Computed values

interstitial N near the interface of SiO2 on Si3N4, 5.9 Å into the amorphous Si3N4 from interface 1, bonded to 3 Si at charge +1, bonded to 3 Si at charge -1 / TASK (remark: one site in one model; the same calculation in HSE06 missed its lab check) / transition level above valence band of amorphous Si3N4 (0/-1) 1.03 eV